Relaxed structures from a DFT study of these cases:
- N on Si's site with added H near the interface of SiO2 on Si(001) (model 2)
- N on Si's site near the interface of SiO2 on Si(001) (model 2)

They can include metastable forms and reference structures, such as a clean host or a free molecule. Learned potentials proposed many of the starting structures, and made any amorphous part.

A periodic cell (H6NO84Si166, net moment 1 μB), relaxed in HSE06:
257
Lattice="12.1738 0 0 0 12.1738 0 0.0833 -0.0539 29.9199" pbc="T T T"
H 12.079 8.154 0.085
Si 9.027 6.928 0.237
Si 7.022 10.735 0.567
Si 4.096 5.247 0.686
O 7.817 7.912 0.703
Si 0.916 0.403 0.856
O 8.576 5.556 0.965
Si 10.04 3.003 1.133
O 3.878 6.793 1.101
Si 11.123 7.74 1.124
H 3.509 1.215 1.181
O 2.028 11.424 1.185
Si 4.897 1.742 1.255
Si 12.174 4.092 1.25
Si 10.897 11.633 1.304
O 2.963 9.093 1.92
Si 7.296 8.834 1.972
Si 6.139 0.038 2.243
Si 1.113 2.332 2.327
Si 8.717 4.582 2.273
Si 4.727 3.75 2.386
Si 3.526 7.647 2.445
Si 9.907 1.142 2.52
Si 12.027 6.061 2.496
Si 10.972 9.641 2.501
Si 2.495 10.557 2.488
Si 5.569 8.003 3.539
Si 6.718 4.258 3.568
Si 4.341 11.486 3.643
Si 7.914 0.651 3.668
Si 2.944 3 3.697
Si 1.775 6.673 3.727
Si 9.01 9.181 3.652
Si 11.632 1.808 3.907
Si 10.253 5.454 3.856
Si 0.614 10.216 3.859
Si 6.108 6.119 4.915
Si 3.66 1.157 4.996
Si 7.282 2.462 5.024
Si 8.473 10.986 5.05
Si 2.372 4.832 5.067
Si 9.617 7.346 5.074
Si 4.924 9.711 5.051
Si 10.951 3.649 5.186
Si 1.205 8.425 5.195
Si 0.025 12.1 5.164
Si 4.27 5.472 6.323
Si 1.879 0.557 6.441
Si 5.461 1.809 6.385
Si 9.088 3.026 6.448
Si 7.829 6.696 6.424
Si 3.086 9.092 6.43
Si 6.689 10.354 6.439
Si 10.309 11.533 6.441
Si 0.6 4.268 6.505
Si 11.483 7.884 6.456
Si 4.859 3.652 7.731
Si 6.062 -0.01 7.785
Si 9.697 1.19 7.793
Si 1.229 2.395 7.786
Si 8.472 4.867 7.777
Si 12.126 6.087 7.836
Si 3.662 7.264 7.76
Si 7.263 8.521 7.792
Si 10.925 9.72 7.812
Si 2.47 10.917 7.805
Si 11.557 1.773 9.122
Si 3.048 3.032 9.129
Si 6.662 4.245 9.139
Si 1.82 6.709 9.137
Si 5.442 7.914 9.146
Si 9.094 9.103 9.148
Si 0.614 10.324 9.141
Si 7.873 0.592 9.155
Si 10.291 5.46 9.156
Si 4.266 11.541 9.185
Si 10.9 3.595 10.449
Si 3.647 1.208 10.518
Si 7.219 2.403 10.516
Si 2.426 4.867 10.467
Si 6.088 6.103 10.475
Si 9.723 7.302 10.517
Si 1.225 8.524 10.534
Si 8.498 10.935 10.494
Si 12.176 12.135 10.514
Si 4.831 9.703 10.559
Si 9.083 2.957 11.812
Si 0.561 4.237 11.755
Si 4.27 5.493 11.813
Si 1.842 0.557 11.878
Si 7.889 6.733 11.857
Si 11.558 7.918 11.873
Si 6.671 10.373 11.856
Si 10.346 11.483 11.852
Si 5.401 1.848 11.955
Si 3.012 9.102 11.973
Si 1.21 2.445 13.108
Si 8.454 4.818 13.085
Si 12.153 6.041 13.137
Si 9.68 1.108 13.174
Si 7.351 8.613 13.222
Si 4.803 3.753 13.284
Si 3.667 7.217 13.274
Si 10.991 9.716 13.306
Si 2.422 10.944 13.35
Si 6.001 12.147 13.262
Si 11.569 1.746 14.392
Si 10.266 5.397 14.401
Si 1.833 6.381 14.548
Si 5.534 7.978 14.534
Si 7.857 0.508 14.569
Si 2.837 3.342 14.559
Si 6.719 4.308 14.571
Si 9.162 9.165 14.687
Si 0.625 10.283 14.749
Si 4.222 11.611 14.742
N 2.032 4.763 15.352
Si 10.951 3.562 15.696
Si 7.395 2.426 15.825
Si 9.513 7.111 15.822
Si 3.587 1.472 15.917
Si 6.484 6.285 15.857
Si 12.164 0.113 15.969
Si 1.231 8.263 15.967
Si 4.86 9.65 16.094
Si 8.505 10.989 16.123
O 8.008 6.686 16.448
Si 0.777 4.4 16.558
Si 9.355 2.599 17.134
Si 4.469 6.231 17.055
Si 11.59 7.192 17.091
Si 10.115 0.29 17.181
Si 5.539 2.025 17.161
O 0.242 5.785 17.244
Si 1.794 0.896 17.319
Si 3.266 8.272 17.277
Si 6.759 10.003 17.508
O 5.424 3.42 17.992
H 2.231 11.942 18.176
O 5.841 0.878 18.262
Si 1.544 3.052 18.306
O 9.116 3.375 18.581
Si 4.34 4.466 18.574
O 11.301 7.591 18.637
O 2.968 3.65 18.836
O 10.397 10.049 18.784
O 3.009 8.498 18.891
Si 5.995 11.624 18.983
Si 10.631 11.584 19.258
Si 7.277 8.486 19.37
O 0.489 3.228 19.536
O 6.34 7.15 19.515
O 8.853 8.066 19.498
Si 10.377 8.597 19.476
O 4.56 11.24 19.629
O 12.158 11.788 19.797
O 4.884 4.983 20.006
Si 8.969 3.175 20.183
O 7.041 11.72 20.213
O 8.065 1.88 20.467
Si 2.963 8.294 20.499
O 9.658 11.932 20.509
Si 5.431 6.368 20.624
H 6.951 9.292 20.564
O 2.419 0.022 20.775
O 10.42 2.885 20.812
O 1.484 7.819 20.945
O 11.097 8.796 20.899
Si 8.216 0.351 20.952
Si 12.013 2.937 20.983
O 8.288 4.426 20.959
O 4.138 7.281 20.988
Si 3.689 11.212 20.981
Si 0.839 0.058 21.107
O 3.19 9.707 21.231
O 0.406 1.54 21.541
Si 0.07 7.999 21.715
O 6.346 5.935 21.895
O 11.617 6.533 21.909
O 0.168 4.037 22.098
O 4.581 11.635 22.249
Si 7.377 4.736 22.276
O 0.601 11.24 22.331
H 8.09 0.221 22.404
O 6.623 3.368 22.721
Si 11.994 5.36 22.931
O 0.227 8.798 23.115
Si 0.069 10.35 23.546
O 8.267 5.183 23.559
O 4.996 1.542 23.7
O 1.126 5.819 23.739
Si 4.629 -0.019 23.771
O 10.706 10.777 23.811
O 10.822 5.223 24.014
Si 6.115 2.626 24.068
O 3.186 11.932 24.456
Si 9.421 4.767 24.622
O 5.739 11.389 24.642
O 9.533 3.16 24.78
O 8.215 10.602 24.802
O 7.312 1.86 24.855
O 0.968 10.602 24.872
O 5.446 3.737 25.015
O 3.211 5.236 25.019
O 5.594 6.343 24.954
O 6.315 8.866 24.974
Si 9.723 11.091 25.052
Si 1.629 5.415 25.203
O 9.631 0.528 25.268
Si 6.734 10.371 25.374
Si 8.808 1.906 25.482
Si 4.723 5.085 25.479
Si 2.393 11.023 25.519
O 0.959 3.988 25.627
Si 6.022 7.585 25.892
O 3.273 9.725 25.915
O 9.175 5.468 26.067
O 1.258 6.62 26.223
O 10.318 10.183 26.245
O 2.899 2.488 26.552
Si 1.366 2.926 26.787
O 7.341 7.224 26.75
O 0.442 1.572 26.861
O 4.814 7.893 26.916
O 2.156 11.796 26.915
O 6.666 10.527 27.003
O 8.739 2.211 27.063
O 4.73 5.12 27.095
H 3.603 2.609 27.194
Si 8.252 6.008 27.287
Si 3.71 8.992 27.298
O 12.013 8.508 27.525
Si 1.077 7.43 27.613
Si 11.129 9.882 27.596
Si 0.897 0.244 27.704
O 7.287 4.788 27.765
O 12.013 11.212 27.871
O 2.413 8.289 27.952
O 5.411 2.893 28.107
O 1.144 3.706 28.167
Si 5.752 4.485 28.153
O 5.487 0.27 28.299
O 4.421 10.025 28.335
Si 5.828 10.848 28.38
O 9.279 0.155 28.549
O 9.11 6.567 28.548
Si 8.851 1.714 28.578
O 0.898 6.283 28.759
O 10.007 9.797 28.784
Si 5.839 1.652 29.071
O 1.252 0.739 29.208
O 7.429 1.796 29.332
Si 1.287 4.794 29.328
O 9.838 2.651 29.446
O 5.454 5.117 29.6
Si 9.389 11.089 29.621
O 2.846 4.737 29.807

A periodic cell (H6NO84Si166, charge -1), relaxed in HSE06:
257
Lattice="12.1738 0 0 0 12.1738 0 0.0833 -0.0539 29.9199" pbc="T T T"
H 12.073 8.154 0.083
Si 9.026 6.926 0.236
Si 7.021 10.733 0.571
Si 4.094 5.245 0.688
O 7.816 7.908 0.702
Si 0.916 0.403 0.859
O 8.579 5.552 0.96
Si 10.039 3.002 1.137
O 3.875 6.792 1.099
Si 11.122 7.739 1.125
H 3.508 1.216 1.178
O 2.027 11.422 1.184
Si 4.896 1.742 1.258
Si 12.173 4.091 1.256
Si 10.896 11.632 1.307
O 2.963 9.093 1.917
Si 7.296 8.83 1.976
Si 6.136 0.037 2.245
Si 1.113 2.331 2.331
Si 8.716 4.583 2.274
Si 4.727 3.75 2.388
Si 3.525 7.647 2.446
Si 9.906 1.14 2.522
Si 12.028 6.062 2.499
Si 10.972 9.639 2.503
Si 2.494 10.556 2.49
Si 5.568 8.002 3.541
Si 6.718 4.26 3.569
Si 4.339 11.486 3.646
Si 7.912 0.651 3.671
Si 2.944 3.001 3.701
Si 1.776 6.674 3.73
Si 9.009 9.181 3.655
Si 11.631 1.807 3.911
Si 10.252 5.455 3.857
Si 0.615 10.216 3.862
Si 6.108 6.12 4.919
Si 3.661 1.157 5
Si 7.283 2.463 5.026
Si 2.372 4.833 5.071
Si 9.617 7.345 5.078
Si 4.924 9.711 5.054
Si 8.472 10.986 5.053
Si 10.951 3.65 5.189
Si 1.206 8.426 5.199
Si 0.025 12.1 5.167
Si 4.27 5.473 6.329
Si 1.879 0.557 6.446
Si 5.462 1.812 6.389
Si 7.829 6.696 6.428
Si 3.087 9.092 6.435
Si 6.689 10.354 6.444
Si 10.308 11.535 6.444
Si 9.088 3.027 6.452
Si 0.6 4.268 6.508
Si 11.482 7.883 6.459
Si 4.86 3.653 7.738
Si 6.065 -0.007 7.788
Si 9.698 1.192 7.798
Si 1.231 2.396 7.791
Si 8.473 4.867 7.783
Si 12.127 6.086 7.84
Si 3.662 7.265 7.766
Si 7.263 8.52 7.797
Si 10.921 9.719 7.812
Si 2.472 10.918 7.81
Si 11.558 1.776 9.128
Si 3.048 3.033 9.136
Si 6.663 4.247 9.147
Si 1.82 6.709 9.143
Si 0.611 10.322 9.138
Si 7.875 0.595 9.161
Si 10.292 5.46 9.161
Si 5.443 7.914 9.153
Si 9.095 9.102 9.153
Si 4.27 11.545 9.189
Si 3.651 1.21 10.526
Si 7.219 2.405 10.524
Si 10.905 3.599 10.459
Si 2.428 4.869 10.477
Si 6.089 6.104 10.485
Si 9.723 7.301 10.524
Si 1.222 8.527 10.534
Si 8.496 10.934 10.498
Si 12.175 12.132 10.512
Si 4.831 9.707 10.562
Si 9.084 2.963 11.818
Si 0.563 4.245 11.768
Si 4.271 5.497 11.826
Si 1.841 0.548 11.876
Si 7.892 6.735 11.866
Si 11.561 7.912 11.879
Si 6.673 10.369 11.862
Si 10.347 11.479 11.855
Si 5.399 1.86 11.969
Si 3.013 9.095 11.967
Si 1.215 2.437 13.101
Si 8.454 4.819 13.098
Si 9.68 1.107 13.172
Si 12.181 6.053 13.161
Si 7.347 8.61 13.235
Si 4.813 3.768 13.308
Si 3.683 7.226 13.285
Si 10.997 9.713 13.31
Si 2.426 10.937 13.348
Si 5.996 12.146 13.262
Si 11.57 1.747 14.387
Si 10.275 5.407 14.397
Si 5.544 7.944 14.549
Si 7.853 0.511 14.568
Si 2.832 3.337 14.557
Si 6.718 4.348 14.597
Si 1.876 6.378 14.579
Si 9.168 9.159 14.686
Si 4.224 11.597 14.748
Si 0.635 10.268 14.755
N 1.943 4.714 15.297
Si 10.919 3.554 15.69
Si 7.374 2.432 15.814
Si 9.525 7.112 15.833
Si 3.585 1.467 15.91
Si 6.474 6.292 15.938
Si 12.167 0.109 15.96
Si 1.273 8.262 15.991
Si 4.856 9.617 16.095
Si 8.502 10.986 16.117
Si 0.741 4.379 16.541
O 8.038 6.69 16.481
Si 4.346 6.133 16.82
Si 9.329 2.59 17.119
Si 11.614 7.196 17.077
Si 10.112 0.293 17.165
Si 5.526 2.038 17.161
O 0.234 5.771 17.234
Si 1.792 0.896 17.312
Si 3.318 8.199 17.3
Si 6.758 9.996 17.5
O 5.423 3.423 17.998
H 2.223 11.94 18.169
O 5.831 0.878 18.253
Si 1.552 3.059 18.289
Si 4.325 4.518 18.488
O 9.114 3.365 18.576
O 11.332 7.59 18.632
O 2.97 3.66 18.808
O 10.44 10.054 18.762
O 3.021 8.506 18.904
Si 5.989 11.623 18.966
Si 10.638 11.592 19.24
Si 7.308 8.504 19.369
O 0.5 3.231 19.531
O 8.887 8.083 19.493
Si 10.41 8.605 19.457
O 6.386 7.173 19.552
O 4.558 11.238 19.629
O 12.156 11.814 19.8
O 4.86 5.028 19.938
Si 8.974 3.17 20.174
O 7.026 11.73 20.208
O 8.075 1.876 20.476
Si 2.98 8.296 20.502
O 9.652 11.914 20.492
Si 5.432 6.374 20.596
H 7.005 9.325 20.56
O 2.422 0.032 20.784
O 10.427 2.889 20.805
Si 8.216 0.34 20.939
O 11.128 8.813 20.885
Si 12.021 2.946 20.971
O 8.294 4.418 20.957
O 4.162 7.304 21.009
O 1.505 7.805 20.965
Si 3.688 11.212 20.975
Si 0.841 0.076 21.105
O 3.178 9.714 21.243
O 0.415 1.558 21.551
Si 0.085 8.007 21.709
O 6.32 5.898 21.882
O 11.609 6.552 21.917
O 0.166 4.051 22.089
O 4.581 11.634 22.249
Si 7.368 4.723 22.26
O 0.596 11.262 22.336
H 8.097 0.202 22.393
O 6.633 3.346 22.72
Si 11.985 5.368 22.925
O 0.234 8.809 23.113
Si 0.069 10.358 23.539
O 8.251 5.178 23.552
O 4.99 1.539 23.71
O 1.114 5.821 23.745
Si 4.626 -0.023 23.767
O 10.702 10.778 23.812
O 10.811 5.222 24.007
Si 6.114 2.62 24.066
O 3.184 11.931 24.459
Si 9.408 4.767 24.61
O 5.734 11.388 24.646
O 9.524 3.16 24.779
O 8.213 10.602 24.806
O 7.305 1.855 24.869
O 0.96 10.609 24.874
O 5.446 3.739 25.007
O 3.205 5.231 25.021
O 5.585 6.346 24.954
O 6.313 8.866 24.978
Si 9.721 11.091 25.052
Si 1.623 5.413 25.204
O 9.628 0.527 25.272
Si 6.73 10.372 25.375
Si 8.804 1.905 25.483
Si 4.719 5.082 25.474
Si 2.387 11.024 25.517
O 0.954 3.987 25.631
Si 6.015 7.584 25.892
O 3.263 9.724 25.917
O 9.165 5.469 26.059
O 1.257 6.617 26.229
O 10.315 10.184 26.247
O 2.896 2.49 26.561
Si 1.361 2.927 26.792
O 7.332 7.222 26.754
O 0.439 1.572 26.864
O 4.809 7.894 26.919
O 2.154 11.797 26.915
O 6.664 10.525 27.005
O 8.745 2.212 27.065
O 4.729 5.116 27.091
H 3.598 2.616 27.204
Si 8.248 6.006 27.283
Si 3.704 8.994 27.3
O 12.01 8.508 27.526
Si 1.074 7.429 27.616
Si 11.126 9.882 27.596
Si 0.896 0.243 27.707
O 7.285 4.785 27.765
O 12.012 11.211 27.872
O 2.409 8.29 27.956
O 5.41 2.891 28.108
O 1.137 3.707 28.171
Si 5.749 4.483 28.151
O 5.487 0.27 28.302
O 4.417 10.028 28.335
Si 5.827 10.847 28.383
O 9.107 6.566 28.545
O 9.278 0.155 28.551
Si 8.853 1.714 28.58
O 0.896 6.283 28.763
O 10.005 9.797 28.785
Si 5.838 1.652 29.075
O 1.252 0.738 29.209
O 7.429 1.799 29.331
Si 1.284 4.794 29.334
O 9.839 2.651 29.448
O 5.449 5.117 29.597
Si 9.388 11.088 29.624
O 2.845 4.737 29.806

A periodic cell (H6NO84Si166, charge -1), relaxed in HSE06:
257
Lattice="12.1738 0 0 0 12.1738 0 0.0833 -0.0539 29.9199" pbc="T T T"
H 12.053 8.184 0.087
Si 9.012 6.96 0.248
Si 6.996 10.76 0.571
Si 4.061 5.267 0.694
O 7.797 7.941 0.707
Si 0.898 0.422 0.839
O 8.557 5.586 0.965
Si 10.009 3.025 1.123
O 3.828 6.813 1.1
Si 11.104 7.771 1.133
H 3.491 1.243 1.173
O 2.008 11.447 1.183
Si 4.878 1.769 1.258
Si 12.14 4.119 1.266
Si 10.876 11.657 1.295
O 2.937 9.122 1.918
Si 7.271 8.862 1.977
Si 6.116 0.066 2.245
Si 1.089 2.354 2.317
Si 8.692 4.609 2.272
Si 4.702 3.776 2.39
Si 3.494 7.675 2.446
Si 9.883 1.167 2.51
Si 12.002 6.093 2.505
Si 10.95 9.674 2.505
Si 2.471 10.586 2.491
Si 5.54 8.032 3.535
Si 6.693 4.294 3.567
Si 4.315 11.519 3.642
Si 7.891 0.685 3.666
Si 2.915 3.03 3.695
Si 1.748 6.709 3.734
Si 8.984 9.218 3.654
Si 11.607 1.839 3.898
Si 10.223 5.487 3.857
Si 0.59 10.254 3.861
Si 6.082 6.155 4.915
Si 3.635 1.192 4.993
Si 7.26 2.499 5.02
Si 4.896 9.744 5.046
Si 2.346 4.865 5.065
Si 9.59 7.383 5.075
Si 8.447 11.024 5.051
Si 10.929 3.683 5.181
Si 1.177 8.464 5.198
Si 12.172 12.138 5.163
Si 4.243 5.511 6.321
Si 1.852 0.6 6.438
Si 5.436 1.852 6.379
Si 9.065 3.067 6.443
Si 7.801 6.739 6.423
Si 3.058 9.135 6.427
Si 6.657 10.395 6.433
Si 10.281 11.579 6.441
Si 0.574 4.309 6.502
Si 11.454 7.929 6.457
Si 4.833 3.693 7.728
Si 6.033 0.034 7.777
Si 9.67 1.237 7.795
Si 1.207 2.44 7.783
Si 8.449 4.909 7.772
Si 12.102 6.131 7.833
Si 3.631 7.306 7.753
Si 7.232 8.567 7.787
Si 10.896 9.769 7.81
Si 2.445 10.963 7.801
Si 7.841 0.639 9.149
Si 11.536 1.824 9.118
Si 3.021 3.082 9.13
Si 6.637 4.288 9.131
Si 1.793 6.759 9.136
Si 5.409 7.962 9.136
Si 9.06 9.16 9.142
Si 0.589 10.375 9.135
Si 10.265 5.511 9.15
Si 4.237 11.601 9.181
Si 10.88 3.649 10.443
Si 12.161 0.017 10.509
Si 3.618 1.265 10.527
Si 7.176 2.444 10.512
Si 2.403 4.921 10.469
Si 6.058 6.149 10.457
Si 9.69 7.359 10.503
Si 1.197 8.58 10.53
Si 4.801 9.759 10.539
Si 8.471 10.991 10.495
Si 9.053 2.994 11.781
Si 0.533 4.306 11.757
Si 4.251 5.55 11.811
Si 7.855 6.788 11.831
Si 6.634 10.427 11.843
Si 10.335 11.536 11.843
Si 1.811 0.627 11.895
Si 11.519 7.981 11.861
Si 5.355 1.923 11.976
Si 2.991 9.166 11.957
Si 8.399 4.851 13.029
Si 1.18 2.527 13.124
Si 12.127 6.119 13.131
Si 9.674 1.163 13.156
Si 3.68 7.297 13.25
Si 7.319 8.664 13.2
Si 5.955 0.023 13.252
Si 4.751 3.837 13.328
Si 10.985 9.781 13.308
Si 2.408 11.005 13.352
Si 10.204 5.414 14.337
Si 11.539 1.828 14.408
Si 7.844 0.53 14.515
Si 1.839 6.498 14.508
Si 5.533 8.006 14.534
Si 2.751 3.474 14.606
Si 6.702 4.384 14.569
Si 9.137 9.2 14.644
Si 0.627 10.338 14.768
Si 4.191 11.682 14.768
N 1.833 4.877 15.305
Si 7.382 2.442 15.747
Si 10.85 3.618 15.728
Si 9.503 7.141 15.741
Si 3.553 1.594 15.924
Si 6.473 6.334 15.902
Si 12.165 0.19 15.964
Si 1.274 8.309 15.976
Si 4.839 9.669 16.1
Si 8.473 11.011 16.073
O 8.034 6.741 16.444
Si 0.494 4.847 16.464
Si 4.349 6.138 16.78
Si 11.66 7.035 16.866
Si 10.105 0.249 17.138
Si 5.552 2.114 17.109
Si 9.282 2.539 17.137
Si 1.759 1.065 17.337
Si 3.322 8.203 17.289
Si 6.745 10.078 17.505
O 5.638 3.534 17.898
O 0.982 4.318 17.923
O 5.784 0.953 18.214
H 2.203 12.12 18.203
Si 4.488 4.545 18.454
O 11.435 7.271 18.493
Si 1.733 3.083 18.645
O 8.95 3.169 18.633
O 10.807 9.856 18.569
O 3.271 3.518 18.805
O 3.04 8.467 18.904
Si 5.96 11.724 18.97
Si 10.7 11.386 19.117
O 9.014 8.053 19.217
Si 10.588 8.408 19.259
Si 7.463 8.567 19.289
O 6.486 7.295 19.564
O 4.522 11.349 19.632
O 12.141 11.809 19.756
O 5.022 5.092 19.887
O 1.143 3.009 20.146
Si 9.148 3.078 20.233
O 6.984 11.93 20.204
O 9.59 11.457 20.306
O 10.733 3.111 20.504
Si 3.045 8.283 20.507
H 7.361 9.406 20.506
Si 5.559 6.434 20.577
O 11.199 8.557 20.743
O 8.595 1.693 20.828
O 2.346 0.034 20.863
Si 8.353 0.107 20.958
O 8.399 4.28 21.026
O 4.268 7.33 21.006
O 1.604 7.743 21.019
Si 3.658 11.252 20.983
Si 0.752 12.129 21.137
Si 12.141 2.819 21.214
O 3.218 9.724 21.208
Si 0.125 7.825 21.665
O 0.127 1.307 21.763
O 6.461 5.914 21.836
O 11.747 6.316 21.828
O 0.549 10.968 22.213
O 4.564 11.672 22.25
Si 7.415 4.675 22.26
H 8.239 11.92 22.37
O 0.082 3.798 22.479
O 6.578 3.348 22.692
Si 11.996 5.282 23.026
O 0.1 8.612 23.095
Si 12.193 10.179 23.494
O 8.25 5.112 23.588
Si 4.602 -0.017 23.778
O 4.974 1.545 23.767
O 1.131 5.806 23.791
O 10.685 10.696 23.797
Si 6.124 2.621 24.062
O 10.79 5.35 24.082
O 3.147 11.904 24.437
Si 9.419 4.769 24.654
O 5.708 11.383 24.65
O 7.361 1.865 24.802
O 9.605 3.164 24.802
O 0.963 10.472 24.786
O 8.198 10.619 24.818
O 5.499 3.743 25.035
O 3.227 5.186 25.038
O 5.58 6.36 24.952
O 6.312 8.872 24.998
Si 9.722 11.072 25.037
O 9.666 0.516 25.233
Si 1.652 5.403 25.244
Si 6.717 10.383 25.386
Si 8.847 1.899 25.454
Si 4.747 5.08 25.481
Si 2.347 10.966 25.469
O 0.966 3.987 25.673
Si 6.006 7.589 25.907
O 3.257 9.7 25.905
O 9.142 5.45 26.102
O 10.307 10.174 26.244
O 1.3 6.619 26.258
O 2.862 2.425 26.663
Si 1.336 2.916 26.834
O 7.315 7.216 26.773
O 0.402 1.569 26.867
O 4.801 7.899 26.935
O 2.067 11.747 26.851
O 8.737 2.19 27.038
O 6.651 10.546 27.014
O 4.748 5.138 27.097
H 3.587 2.68 27.239
Si 8.236 6.011 27.318
Si 3.693 9 27.303
O 11.999 8.509 27.53
Si 1.072 7.44 27.634
Si 11.101 9.876 27.604
Si 0.863 0.23 27.69
O 7.287 4.791 27.825
O 11.968 11.213 27.892
O 2.398 8.312 27.978
O 5.385 2.917 28.123
O 1.082 3.707 28.203
Si 5.743 4.503 28.178
O 5.457 0.291 28.3
O 4.397 10.049 28.328
Si 5.804 10.87 28.384
O 9.259 0.159 28.545
Si 8.837 1.719 28.563
O 9.104 6.597 28.559
O 0.877 6.297 28.779
O 9.971 9.794 28.785
Si 5.818 1.668 29.075
O 1.253 0.726 29.184
O 7.412 1.809 29.31
Si 1.255 4.806 29.35
O 9.816 2.665 29.432
O 5.424 5.148 29.614
Si 9.365 11.096 29.621
O 2.824 4.743 29.801
